Sulfur on the oxygen site in monoclinic HfO2 (charge -1, at a 3-fold site of O, C1 symmetry) was studied in RPBE at r2SCAN's lattice, where its average distance between the defect S atom and 2 neighboring Hf atoms equals 2.384 Å.